Calculated properties

- corundum-type Mg4Ta2O9(10-12) surface: DFT-r2SCAN ionisation potential from a semi-local functional 7.47 eV, semilocal EA 2.62 eV
- TlAsO4 in Cmcm, (112) surface: r2SCAN+rVV10 (remark: about 0.7 eV more on a face of like energy; a learned potential puts a cut that couldn't be used 0.05 J/m² lower) ionisation potential from a semi-local functional 7.98 eV, semilocal EA 6.88 eV
- NaAgAl2Se4 in I-4, (101) surface, against: water: r2SCAN+rVV10 (remark: from the mean of two faces 1.0 eV apart) ionisation potential from a semi-local functional 5.75 eV, semilocal EA 3.48 eV
- KLaTe2 in R-3m, (10-14) surface: r2SCAN+rVV10 (remark: about 0.5 eV less on a face of like energy) ionisation potential from a semi-local functional 4.93 eV, semilocal EA 3.02 eV
- triclinic Nb1 O6 Re1(001) surface in P-1: r2SCAN+rVV10 ionisation potential from a semi-local functional 8.89 eV, semilocal EA 7.82 eV
- KMg4SbTe3 in P-3m1, (0001) surface: r2SCAN+rVV10 (remark: about 0.4 eV less on a face of like energy) ionisation potential from a semi-local functional 1.91 eV, semilocal EA 0.31 eV
- orthorhombic Ca1 F1 N1 O1 Sr2(001) surface in Pnma: DFT-r2SCAN ionisation potential from a semi-local functional 2.47 eV, semilocal EA 0.17 eV
- orthorhombic Al2 Be1 Cs1 Sb1 Te3(010) surface in C222_1: r2SCAN+rVV10 ionisation potential from a semi-local functional 1.30 eV, semilocal EA -0.25 eV
- orthorhombic Al1 Cs1 Te3 Zn1(100) surface in P222_1: r2SCAN+rVV10 ionisation potential from a semi-local functional 4.49 eV, semilocal EA 2.71 eV
- rhombohedral B2 Bi1 K1 O6(0001) surface in R-3: r2SCAN+rVV10 ionisation potential from a semi-local functional 4.71 eV, semilocal EA 2.27 eV
- cubic C3 Lu2 Y2(100) surface in I2_13: r2SCAN+rVV10 ionisation potential from a semi-local functional 3.18 eV, semilocal EA 2.42 eV
- orthorhombic Cu1 O3 Rb1 Ti1(010) surface in Cmcm: r2SCAN+rVV10 ionisation potential from a semi-local functional 2.44 eV, semilocal EA 0.93 eV
- LiF2 in Pnnm, (101) surface: r2SCAN+rVV10 ionisation potential from a semi-local functional 9.35 eV, semilocal EA 7.22 eV
- tetragonal Bi1 Mg1 O6 Ta1(110) surface in P4_2nm: r2SCAN+rVV10 ionisation potential from a semi-local functional 7.91 eV, semilocal EA 6.30 eV
- half-Heusler TiCoSb(110) surface in F-43m: DFT-r2SCAN ionisation potential from a semi-local functional 4.57 eV, semilocal EA 3.37 eV
- orthorhombic Cu1 Na1 O3 Rb4(100) surface in Immm: r2SCAN+rVV10 (remark: the crystal distorts in a learned potential) ionisation potential from a semi-local functional 1.12 eV, semilocal EA -0.13 eV
- rhombohedral K1 O2 Y1(10-14) surface in R-3m: r2SCAN+rVV10 ionisation potential from a semi-local functional 4.42 eV, semilocal EA -0.09 eV
- trigonal Al1 Ga2 S4(0001) surface in P-3m1: r2SCAN+rVV10 ionisation potential from a semi-local functional 7.62 eV, semilocal EA 5.73 eV
- monoclinic ordered GeSe1.5S0.5(010) surface in P2: DFT-r2SCAN (remark: about 0.5 eV more on a face of like energy) ionisation potential from a semi-local functional 5.70 eV, semilocal EA 4.43 eV
- orthorhombic F7 Ga1 Ni1(001) surface in Pmma: r2SCAN+rVV10 ionisation potential from a semi-local functional 10.20 eV, semilocal EA 9.64 eV
- monoclinic Al1 B1 O3(100) surface in C2/c: r2SCAN+rVV10 ionisation potential from a semi-local functional 6.89 eV, semilocal EA -0.61 eV
- tetragonal Ba1 Ca1 Cu1 Ga1 O3 S1(001) surface in P4/nmm: r2SCAN+rVV10 ionisation potential from a semi-local functional 1.70 eV, semilocal EA 0.13 eV
- rhombohedral Al6 Be2 Cs1 O18 Sc1 V2(0001) surface in R-3m: DFT-r2SCAN ionisation potential from a semi-local functional 5.97 eV, semilocal EA 2.89 eV
- monoclinic Cu2 Na1 S6 Sc1 Sr1 Ti1(10-1) surface in P2_1, against: TiO2: DFT-r2SCAN ionisation potential from a semi-local functional 4.41 eV, semilocal EA 3.97 eV
- trigonal F18 Hg2 Pd1 Sb2(0001) surface in P-3: r2SCAN+rVV10 ionisation potential from a semi-local functional 10.56 eV, semilocal EA 8.11 eV
- monoclinic Ca2 Ge1 Hf1 O6(001) surface in P2_1/c, against: GaAs: DFT-r2SCAN (remark: from the mean of two faces 1.8 eV apart; about 1.4 eV more on a face of like energy) ionisation potential from a semi-local functional 5.74 eV, semilocal EA 0.60 eV
- orthorhombic Hf1 La2 O8 Rb4 Sr1(001) surface in Cmce: r2SCAN+rVV10 ionisation potential from a semi-local functional 1.45 eV, semilocal EA -2.28 eV
- monoclinic Ag3 Cs4 Li1 S2 Te2(001) surface in P2: r2SCAN+rVV10 ionisation potential from a semi-local functional 1.69 eV, semilocal EA 0.12 eV
- rhombohedral Ca2 O6 Sc1 Ta1(10-10) surface in R3, against: GaAs: DFT-r2SCAN (remark: a learned potential puts a cut that couldn't be used 0.14 J/m² lower) ionisation potential from a semi-local functional 6.30 eV, semilocal EA 1.71 eV
- monoclinic H3 Li2 N1 Te1(001) surface in C2/m: r2SCAN+rVV10 ionisation potential from a semi-local functional 2.60 eV, semilocal EA 0.04 eV
- monoclinic ordered Hg0.25Zn0.75O(10-2) surface in C2: r2SCAN+rVV10 ionisation potential from a semi-local functional 6.15 eV, semilocal EA 5.12 eV
- SrNdGaO4 in Cmcm, (010) surface, against: CdTe: r2SCAN+rVV10 (remark: about 1.7 eV more on a face of like energy; the crystal distorts in a learned potential; 4f levels left out) ionisation potential from a semi-local functional 4.87 eV, semilocal EA 1.09 eV